crystal; space group; method; remark; result
NbMo3S8; Pmm2; PBE+D3(BJ); doubtful; mean density of states in a window of roughly ±0.4 eV centred on EF 0.241 states/eV per atom
LaLuAl2O6; P4/mmm; MACE-MPA-0 (machine-learned potential); -; K0 194 GPa